First-principles data

| compound | space group | system | method | remark | result |
|---|---|---|---|---|---|
| the reaction star-C4* → CCC* + C* on Si-terminated tetragonal WSi2(112) | - | star-C4: three bare carbon atoms around a fourth | harmonic transition-state theory on r²SCAN+rVV10//rev-vdW-DF2 | the same calculation in rev-vdW-DF2 missed its lab check on barriers; the surface itself rearranges | log10(k_f/s⁻¹) at 200 °C 7.3; log10(k_f/s⁻¹) at 300 °C 8.5; log10(k_f/s⁻¹) at 400 °C 9.3; 300 °C reverse rate constant per site at unit coverages, log10(k/s⁻¹) 2.8 |
| low-density amorphous InGaZnO4 (4.75 g/cm³) | - | O atom (neighbours In at 2.14 Å (which has 5 O), Zn at 2.16 Å (4 O), In at 2.23 Å (5 O), In at 2.28 Å (5 O); 2.33 Å from the defect) at interstitial H (charge 0; as H on metal; nearest metals Zn at 1.7 Å, In at 2.6 Å, In at 2.8 Å, In at 3.0 Å and Ga at 3.2 Å) | r2SCAN | a learned potential made the glass; the structure isn't a minimum in HSE06; this form is never the stable one in HSE06 | one-third of the trace of the ¹⁷O hyperfine tensor -28.4 MHz; smallest-magnitude principal value of the ¹⁷O hyperfine tensor -13.7 MHz; intermediate-magnitude principal value of the ¹⁷O hyperfine tensor -14.0 MHz; largest-magnitude principal value of the ¹⁷O hyperfine tensor -57.5 MHz |
| TaC | Fm-3m | Zn diffusing interstitially | r2SCAN | - | Q_Bader(Zn), lowest-energy state 0.45 e; magnetic moment of Zn in the lowest-energy state 0.0 Bohr magnetons; relaxation volume in the lowest-energy state 17.9 Å³; minimum Zn-C distance in the ground state 1.97 Å; minimum Zn-Ta distance in the ground state 2.32 Å |
| post-reactive complex for Rh(CH2CHCH2)3 + SiH2I2 → Rh(CH2CHCH2)2I + SiH2ICH2CHCH2 (ligand exchange, gas phase) | - | singlet | ωB97X-D3(BJ) | - | S − S(separated reactants) at 298 K and 1 bar -174.5 J/(mol K); Hirshfeld group charge Q of the atoms originating from the first reactant 0.29 e |
| rhombohedral GeTe | - | W atom occupying a Ge lattice site (W_Ge), with the pure elements as reservoirs | rev-vdW-DF2 with HSE06 band edges | not checked against measurements | defect formation energy at mid-gap 2.81 eV; most stable charge state with the Fermi level at midgap 1 e |
| bare anatase TiO2(101) | - | reaction Ti* + HfCl4(g) → [1 Hf in Ti's place]* + TiCl4(g) at a top Ti atom (originally bonded to 5 O), 1.55 nm² cell | ωB97M-V//r²SCAN+rVV10 | not checked against measurements | reaction energy of the conversion 0.16 eV |
| freestanding (112)-oriented tetragonal Hf0.5Zr0.5O2 (P42/nmc) thin film with a thickness of 8 cation layers | - | indexed on a 3.6 × 3.6 × 5.2 Å cell, Hf and Zr in alternate planes, with 3 H2O taken up on each face per 37 Å² cell | one-shot HSE06 on r²SCAN+rVV10 orbitals and geometries | the same calculation in r2SCAN+rVV10 missed its lab check; it may have no barrier to the lower form; rough, as the bare film leaves this phase; only metastable | E_ads per H2O on the clean slab (negative if exothermic) -1.272 eV |
| non-crystalline SiO2 | - | reaction Si-O + H2 → Si-H + H-O of one molecule with one Si-O bond, at one 1.63 Å bond picked as typical, with the attacked Si bonded to 4 O, and the leaving O to 2 Si at an angle of 142° to the bond | r²SCAN+rVV10 | this method missed its lab check on reaction energies; a learned potential made the glass | product-state energy with the free molecule plus empty glass as the zero of energy (negative = more stable) 1.38 eV |
| gas-phase electron-impact dissociative ionization OsS + e⁻ → S⁺ + Os + 2e⁻ | - | - | B2GP-PLYP-D3(BJ)//ωB97X-D3(BJ) | not checked against measurements; includes a large, rough spin-orbit shift | thermochemical threshold E_th(0 K) 14.38 eV |
| CHCOH adsorbed on the Co(0001) surface | - | - | rev-vdW-DF2 | this method missed its lab check on binding energies | Gibbs free energy change on adsorption (harmonic) at 200 °C and 10 Pa -1.96 eV; Gibbs free energy change on adsorption (harmonic) at 300 °C and 10 Pa -1.69 eV; Gibbs free energy change on adsorption (harmonic) at 400 °C and 10 Pa -1.41 eV |
| amorphous Ga2O3 | - | Ga atom (bonded to 5 O; to 4 O without the defect; 3.77 Å from the defect) at an O vacancy holding one H (charge +1; as H on metal; the missing O was bonded to 3 Ga; nearest metals Ga at 1.7 Å, Ga at 1.9 Å, Ga at 2.1 Å, Ga at 3.3 Å and Ga at 3.4 Å) | r2SCAN | such values missed their lab check; a learned potential made the glass | C_Q (e²qQ/h) of ⁷¹Ga 7.9 MHz; η_Q 0.25 |
| fluorinated α-Al2O3(0001), with 15.3 F per nm² | - | ligand transfer F* + AlCl(CH3)2 → Cl* + AlF(CH3)2, which hands Cl to a top Al atom (originally bonded to 3 O and 3 F; already with 2 Cl in place of as many F), 1.37 nm² cell | r²SCAN+rVV10 | a surface atom is also pulled from its site; the product has a lower form | change in zero-point energy from the separated reactants to the separated products -0.04 eV |